First-principles data

Calculations on hexagonal La₃WO₆(BO₃) (P6₃) with r²SCAN (remark: signs depend on the cell's orientation) yield a piezoelectric tensor component e14 of -0.14 C m⁻², a piezoelectric tensor component e15 of 0.46 C m⁻², a piezoelectric tensor component e31 of 1.71 C m⁻² and a piezoelectric tensor component e33 of 2.78 C m⁻².